Computed values

| crystal | symmetry | case | method | remark | result | experiment |
|---|---|---|---|---|---|---|
| CsCl-type LiAg | Pm3̄m, #221 | -1% uniaxial strain along [110] | PBEsol | - | density 6.360 g/cm³; mean distance to the nearest neighbour 2.685 Å; shortest distance from Ag to its first shell of neighbours 2.685 Å; longest distance from Ag to its first shell of neighbours 2.696 Å; mean transverse strain 0.366 % | unstrained LiAg (CsCl type, Pm-3m): density 5.99 g/cm³ |
| Hg3Sb | Pmm2 | on the lattice of Ag3Sb | PET-OMat-S (machine-learned potential) | without LO-TO splitting | highest zone-center phonon 162 cm⁻¹ | - |
| MoSSe | - | two-dimensional (2D) nanosheet | HSE06 | doubtful | ionization energy 5.69 eV | - |
| orthorhombic CuBiSe₂ | Pmmn, #59 | +0.8% biaxial strain in the (010) plane | PBE+D3(BJ) | - | longest distance from Bi to its first shell of neighbours 3.059 Å | - |